Computed values

SnSSe, isolated sheet, two monolayers stacked with a 180° twist, selenium above tin by PBE+D3(BJ) (remark: doubtful) → electron affinity (EA) 5.7 eV
MoSTe, sheet by r2SCAN (remark: doubtful) → ionization potential 4.6 eV
AlScO3 in Pm-3m by PBEsol → m_e* 0.59 m_0
CrN in P6_3/mmc by LDA → theoretical density 7.160 g/cm³, mean nearest-neighbour (NN) spacing 1.979 Å, a-axis lattice constant 2.636 Å, cell parameter along the c axis 10.17 Å, avg. distance from Cr to its 6 NNs 1.983 Å; vs experiment: CrN (fcc, Fm-3m): density 6.12 g/cm³
In6N2P2SbAs in P3m1, (2+2) SL by PBE → theoretical density 5.481 g/cm³, mean nearest-neighbour (NN) spacing 2.411 Å, a-axis lattice constant 4.066 Å, cell parameter along the c axis 41.28 Å, avg. distance from As to its 4 NNs 2.615 Å
wurtzite MgSe in P6_3mc by BLYP+D3 → directionally averaged hole effective mass (harmonic mean) 0.585 m_0
Hg2CdSe3 in C2 by MACE-MPA-0 (machine-learned potential) (remark: doubtful: it relaxed to a cell whose proportions differ from the given one's by over 8%) → volume per atom 29 Å^3/atom
Sb2Se2Te, isolated sheet by r2SCAN+D4 (remark: doubtful) → electron affinity (EA) 4.1 eV
Ta2Zr2C2PN in P4/mmm, (1+1) SL by LDA → DOS within ~0.4 eV of E_F 0.355 states/eV per atom
ordered W0.5Mo0.5SeTe in P3m1 by LDA → computed band-gap energy 0.6 eV
PdCoSi2 in Pmc21 by PBE → volume per atom 13 Å^3/atom
BaPBr in Cc by SevenNet-l3i5 (machine-learned potential) (remark: doubtful: it relaxed to a cell whose proportions differ from the given one's by over 8%) → volume per atom 34 Å^3/atom
NbSe2, isolated sheet, two monolayers stacked with a 180° twist, selenium above selenium by PBE+D3(BJ) → a-axis lattice constant 3.423 Å, mean nearest-neighbour (NN) spacing 2.594 Å, vertical height h between the lowest and highest atoms 10.12 Å, vertical separation of the two layer centers 6.745 Å
ZrSc2As2Se2 in Pmmm by WC → DOS within ~0.4 eV of E_F 0.364 states/eV per atom
Zr2CN in P4/nmm by PBEsol → computed band-gap energy 0.0 eV
WSe2, isolated sheet, bilayer, 180° twist, Se above a hollow site by rev-vdW-DF2 → computed band-gap energy 1.5 eV
W2Nb in Fmmm by PW91 (remark: doubtful: it includes the strain energy of another functional's geometry) → formation enthalpy 0.0 eV/atom
In2ScYN4 in Cm by PBE → volume per atom 13 Å^3/atom
antiperovskite Ti3InC in Pm-3m by r2SCAN → computed band-gap energy 0.0 eV
Si3GeSn2 in Cm by MACE-MPA-0 (machine-learned potential) → bulk modulus B 66 GPa
ordered YSc0.5In0.5N2 in R-3m, (1+1) SL by LDA → theoretical density 6.417 g/cm³, mean nearest-neighbour (NN) spacing 2.317 Å, a-axis lattice constant 3.327 Å, cell parameter along the c axis 31.88 Å, avg. distance from Sc to its 6 NNs 2.291 Å, avg. distance from In to its 6 NNs 2.327 Å
TaSe2, sheet, two layers, turned 180°, Se over Ta by LDA → E_vac − E_F 5.7 eV
ScSbTe3, isolated sheet, bilayer, 180° twist, Te above subsurface Te by r2SCAN+D3(BJ) (remark: doubtful) → electron affinity (EA) 3.5 eV
CrFe in P4/mmm, 3 + 3 superlattice by PBEsol → ⟨ρλ⟩ (orientational average) 9.742 10⁻¹⁶ Ω m², ab-plane ρ × λ 8.697 10⁻¹⁶ Ω m², c-axis resistivity scaling figure of merit (ρ_0λ) 12.82 10⁻¹⁶ Ω m²
NiPtCo in P3m1 by PET-OMat-S (machine-learned potential) → modulus of rigidity (Hill average) 97.28 GPa, modulus of elasticity (Hill average) 252.5 GPa, C11 376.3 GPa, C12 149.6 GPa, C13 115.6 GPa, C33 360.5 GPa
InAuSe2, isolated sheet, two monolayers stacked with a 180° twist, gold above selenium by PBE+D3(BJ) → computed band-gap energy 0.0 eV
PdCl2 in R-3m by rev-vdW-DF2 (remark: doubtful) → DOS within ~0.4 eV of E_F 1.524 states/eV per atom
ordered ThNBr0.5Cl0.5 in P4mm, (1+1) SL by optB88-vdW (remark: doubtful) → directionally averaged hole effective mass (harmonic mean) 1.173 m_0
Ti4P2IBr in P-6m2, 1 + 1 superlattice by PW91 → DOS within ~0.4 eV of E_F 0.623 states/eV per atom
TiVGe2 in Immm by revTPSS → DOS within ~0.4 eV of E_F 0.621 states/eV per atom
ordered In0.5Ga0.5S, isolated sheet, bilayer, 0° twist, S at the hollow site by r2SCAN+D3(BJ) (remark: doubtful) → ionization potential 5.9 eV
ordered Sn0.5Ge0.5S in Cmc2_1 by PET-OMAD-S (machine-learned potential) → formation enthalpy -0.4 eV/atom